Calculated properties

compound, space group, case, functional, result, measured
LiDyS2, "P-3m1, no. 164", -, r2SCAN+rVV10, volumetric mass density 4.75 g/cm3; energy relative to competing phases 61 meV per atom, -
Zn2SiS4, "I-4, no. 82", -, GGA-PBE, volumetric mass density 3.30 g/cm3; energy relative to competing phases 41 meV per atom; E_coh 3.44 eV per atom, -
tetrarooseveltite (bismuth arsenate), -, -, r²SCAN, volumetric mass density 7.61 g/cm3; energy relative to competing phases -136 meV per atom; E_coh 4.18 eV per atom, "density 7.64 g/cm³ (tetrarooseveltite, scheelite type, from X-ray cell)"
VMnB2, "Amm2, no. 38", -, r²SCAN, volumetric mass density 6.02 g/cm3; energy relative to competing phases 49 meV per atom; E_coh 5.71 eV per atom; density of states at the Fermi level 0.31 per eV per atom, -
Hf3Ge2O10, "P1, no. 1", no spin, GGA-PBE, volumetric mass density 7.63 g/cm3; E_coh 6.47 eV per atom, -
potassium pyrovanadate, "C2/m, no. 12", -, r²SCAN, volumetric mass density 2.51 g/cm3; energy relative to competing phases 89 meV per atom; E_coh 4.89 eV per atom, -
Th7C3O2, Immm, -, r²SCAN, volumetric mass density 11.06 g/cm3; energy relative to competing phases 105 meV per atom; E_coh 7.01 eV per atom; density of states at the Fermi level 0.81 per eV per atom, -
Li2AgB2, "R-3m, no. 166", -, r²SCAN, volumetric mass density 4.04 g/cm3; E_coh 3.85 eV per atom; density of states at the Fermi level 0.177 per eV per atom, -
MnZrCl6, "R-3, no. 148", -, r2SCAN+U, volumetric mass density 2.47 g/cm3; energy relative to competing phases 51 meV per atom, -
Sr2BN2Cl, "R-3m, no. 166", -, GGA-PBE, volumetric mass density 3.27 g/cm3; energy relative to competing phases -50 meV per atom; E_coh 5.07 eV per atom, Sr2BN2Cl (orthorhombic): density 3.48 g/cm³ (X-ray density)
elpasolite Rb2KBiF6, -, -, r²SCAN, volumetric mass density 4.14 g/cm3; E_coh 3.79 eV per atom, -
LaCo2B2, "I4/mmm, no. 139", -, r²SCAN, volumetric mass density 7.01 g/cm3; energy relative to competing phases -64 meV per atom; E_coh 5.59 eV per atom; density of states at the Fermi level 0.40 per eV per atom, -
Hf2Pd2In, P42/mnm, -, GGA-PBE, volumetric mass density 11.80 g/cm3; energy relative to competing phases -47 meV per atom; E_coh 5.14 eV per atom; density of states at the Fermi level 0.58 per eV per atom, -
VCr4, I4/mmm, -, GGA-PBE, volumetric mass density 7.25 g/cm3; energy relative to competing phases -1 meV per atom; E_coh 4.42 eV per atom; density of states at the Fermi level 0.42 per eV per atom, -
CsLiSnAs2, "I-4m2, no. 119", -, r²SCAN, volumetric mass density 4.76 g/cm3; energy relative to competing phases -28 meV per atom; E_coh 2.84 eV per atom, -
tetragonal Heusler Pt2MnGa, -, -, GGA-PBE, volumetric mass density 14.37 g/cm3; energy relative to competing phases 28 meV per atom; E_coh 4.92 eV per atom; density of states at the Fermi level 0.26 per eV per atom, -
Sc2TiC3, "P6_3/mmc, no. 194", no spin, r²SCAN, volumetric mass density 4.00 g/cm3; E_coh 6.63 eV per atom; density of states at the Fermi level 0.07 per eV per atom, -
MnThTe3, "Cmcm, no. 63", -, r²SCAN, volumetric mass density 7.41 g/cm3; energy relative to competing phases -19 meV per atom; E_coh 4.30 eV per atom, -
Sr2SiO3(CO3), "P2_1, no. 4", -, r²SCAN, volumetric mass density 3.79 g/cm3; energy relative to competing phases 49 meV per atom; E_coh 6.11 eV per atom, -
Cs2MnPdCl6, I4/mmm, -, PBE+U, volumetric mass density 3.52 g/cm3, -
Cu2MgO4, C2/c, -, LDA, volumetric mass density 4.77 g/cm3, -
Pb6LaO7Br, "Cmcm, no. 63", -, r2SCAN+rVV10, volumetric mass density 8.37 g/cm3; energy relative to competing phases -5 meV per atom; E_coh 4.65 eV per atom, -
CaPt2Ge2, "I4/mmm, no. 139", -, r²SCAN, volumetric mass density 10.08 g/cm3; E_coh 5.02 eV per atom; density of states at the Fermi level 0.47 per eV per atom, -
LaPd3Si2, Imma, -, r²SCAN, volumetric mass density 8.17 g/cm3; energy relative to competing phases 74 meV per atom; E_coh 5.09 eV per atom; density of states at the Fermi level 0.48 per eV per atom, -
NiPCl7, P63, -, r²SCAN, volumetric mass density 2.37 g/cm3; energy relative to competing phases 13 meV per atom; E_coh 2.75 eV per atom, -
Mg2AlSi2N5, "Cc, no. 9", -, r²SCAN, volumetric mass density 3.19 g/cm3; energy relative to competing phases 86 meV per atom; E_coh 5.36 eV per atom, -
Ta3Ni2SiB, "Fd-3m, no. 227", no spin, r²SCAN, volumetric mass density 12.55 g/cm3; E_coh 6.83 eV per atom; density of states at the Fermi level 0.506 per eV per atom, -
CsNbF6, R-3m, -, GGA-PBE, volumetric mass density 3.40 g/cm3; energy relative to competing phases -203 meV per atom; E_coh 5.03 eV per atom, -
K2Lu2MnO5, P3m1, -, r²SCAN, volumetric mass density 6.34 g/cm3; energy relative to competing phases 5 meV per atom; E_coh 5.57 eV per atom, -
Sr2MgO2Cl2, "P2_1/m, no. 11", -, r2SCAN+rVV10, volumetric mass density 3.77 g/cm3; energy relative to competing phases 158 meV per atom; E_coh 4.86 eV per atom, -
KNbCl6, F-43m, -, r2SCAN+rVV10, volumetric mass density 2.46 g/cm3; energy relative to competing phases 23 meV per atom; E_coh 3.72 eV per atom, -
silver phosphate, "Pmn2_1, no. 31", -, r²SCAN, volumetric mass density 6.18 g/cm3; E_coh 4.13 eV per atom, "Ag3PO4 (cubic, P-43n): density 6.37 g/cm³ (298 K)"